First-principles data

2H-WSSe (P6$_{3}$mc, no. 186), two-dimensional (2D) nanosheet, 4 ML
functional: r²SCAN+D3(BJ)
⟨d$_{NN}$⟩: 2.449 Å
thickness d from the bottommost to the topmost atom: 22.37 Å
mean interlayer d-spacing: 6.380 Å

hexagonal La2O3 (P-3m1), (0001) surface, 6.2 Å film
functional: vdW-DF2
surface formation energy: 0.83 J/m2

α-beryllium oxide, (10$\bar{1}$0)-oriented surface, 14.0 Å thin film
functional: PBE
valence band maximum below the vacuum level: 6.84 eV

Hf2SnTe6 (P-3m1), In substituting for Sn, 1 in 4
functional: optB88-vdW
N(E) within ~0.4 eV of E$_{F}$: 0.329 states/eV per atom

Ga5 In1 P6 (P1, no. 1), N$_{P}$ (site 5 of 6), 1/12 substitution
functional: r2SCAN
cell length a: 3.850 Å
b: 6.680 Å
c lattice constant: 10.20 Å
average of the 4 shortest interatomic distances from the doping site: 2.119 Å
relative change in volume per atom: -4.138 %

TaWS4 (P-6m2), neutral S vacancy (next to 3 W), 24-atom cell, from the pure elements
functional: r²SCAN+D3(BJ)
defect formation enthalpy ΔH$_{f}$: 3.89 eV

LaY (R3m)
functional: PBE
cell length a: 3.686 Å
c lattice constant: 53.17 Å
density ρ: 5.443 g cm⁻³
⟨d$_{NN}$⟩: 3.601 Å
shortest nearest-neighbor distance: 3.541 Å

C1 Si3 (P3m1, no. 156), B$_{C}$, 1/9 substitution
functional: PBE
N(E) within ~0.4 eV of E$_{F}$: 0.154 states/eV per atom

Pt1 Ru2 (R32, no. 155), Va$_{Pt}^{×}$, 24-atom host supercell, Pt-rich regime
functional: MACE-MPA-0 (machine-learned potential)
defect formation enthalpy ΔH$_{f}$: 2.14 eV

lithium arsenide (Fm$\bar{3}$m, no. 225), (110)-oriented surface, 19.5 Å thin film
functional: PBE
⟨d$_{NN}$⟩: 2.604 Å
film thickness (nucleus to nucleus): 17.72 Å
shortest nearest-neighbor distance: 2.506 Å

tin disulfide (Fd$\bar{3}$m, no. 227), (001)-oriented surface, 7.8 Å thin film
functional: PET-OMat-S+D3(BJ) (machine-learned potential)
surface formation energy: 0.52 J/m2

Ge1 Hf2 N8 Si3 (Cm, no. 8)
functional: LDA
hole eff. mass (directional harmonic avg.): 0.947 m_0

SnGeO4 (P-421m), (100) surface, 9.3 Å film
functional: PBE
valence band maximum below the vacuum level: 7.96 eV

lithium nitrate (R$\bar{3}$c, no. 167), Va$_{N}^{×}$, 40-atom simulation cell, with respect to the elemental phases
functional: SevenNet-0+D3(BJ) (machine-learned potential)
defect formation enthalpy ΔH$_{f}$: 3.08 eV

BiSbTe3, sheet
functional: PBE
valence band maximum below the vacuum level: 5.21 eV

Al6 Nb1 Ta1 (C2/m, no. 12), (010)-oriented surface, 7.7 Å thin film
functional: PET-OMat-S (machine-learned potential)
surface formation energy: 1.92 J/m2